Computed values

[DFT (PBEsol)] MgSc₄Ag₂Zn in R-3m (remark: without LO-TO splitting): maximum zone-center phonon frequency (no LO-TO splitting) = 275 cm^-1
[SevenNet-l3i5 (machine-learned potential)] Cr₂Ni₃ in I4/mmm (remark: without LO-TO splitting): maximum zone-center phonon frequency (no LO-TO splitting) = 314 cm^-1
[PET-OMAD-S (machine-learned potential)] ZnHgSSe in P2/m (remark: without LO-TO splitting): maximum zone-center phonon frequency (no LO-TO splitting) = 267 cm^-1
[DFT (PBEsol)] ScNiLiAl in F-43m (remark: without LO-TO splitting): maximum zone-center phonon frequency (no LO-TO splitting) = 437 cm^-1
[PET-OMAD-S (machine-learned potential)] Y₄SSe₅ in C2/m (remark: without LO-TO splitting): maximum zone-center phonon frequency (no LO-TO splitting) = 244 cm^-1
[r2SCAN+rVV10] MnC₁₈N₅H₁₆O₄ in P-1, uniaxially strained by +1.5% along [001] (remark: without LO-TO splitting): maximum zone-center phonon frequency (no LO-TO splitting) = 3197 cm^-1
[PET-OMAD-S (machine-learned potential)] Y3PSb2 in P-3m1 (remark: without LO-TO splitting): maximum zone-center phonon frequency (no LO-TO splitting) = 261 cm^-1
[r2SCAN meta-GGA] Co₂Pt₂Ni₃ in C2/m (remark: without LO-TO splitting): maximum zone-center phonon frequency (no LO-TO splitting) = 254 cm^-1
[SevenNet-l3i5 (machine-learned potential)] Ag₂Zn₂F₇ in C2/m (remark: doubtful: it relaxed to a cell whose proportions differ from the given one's by over 8%; without LO-TO splitting): maximum zone-center phonon frequency (no LO-TO splitting) = 497 cm^-1
[MACE-MPA-0 (machine-learned potential)] NbRu₄Mo in C2/m (remark: without LO-TO splitting): maximum zone-center phonon frequency (no LO-TO splitting) = 208 cm^-1
[DFT (PBEsol)] Cd₆SSeTe₄ in Cm (remark: without LO-TO splitting): maximum zone-center phonon frequency (no LO-TO splitting) = 289 cm^-1
[DFT (PBEsol)] SrMgSn₂Se₄ in Cmmm (remark: without LO-TO splitting): maximum zone-center phonon frequency (no LO-TO splitting) = 210 cm^-1
[MACE-MPA-0 (machine-learned potential)] Ba2ScBiZr2O9 in Cmmm (remark: without LO-TO splitting): maximum zone-center phonon frequency (no LO-TO splitting) = 736 cm^-1
[DFT (PBEsol)] NbRh4Al in F-43m (remark: without LO-TO splitting): maximum zone-center phonon frequency (no LO-TO splitting) = 372 cm^-1
[PET-OMat-S (machine-learned potential)] Co₄NiAl₃ in P4mm (remark: without LO-TO splitting): maximum zone-center phonon frequency (no LO-TO splitting) = 387 cm^-1
[PET-OMat-S (machine-learned potential)] Pd₃Cu₃Sn₂ in Pmmm (remark: without LO-TO splitting): maximum zone-center phonon frequency (no LO-TO splitting) = 191 cm^-1